Within ωB97X-D3(BJ), gaseous TaF5(AsH3)⁻ (doublet, anion of: (arsine)pentafluorotantalum) is found to have a widest F–Ta–F angle of 176 °.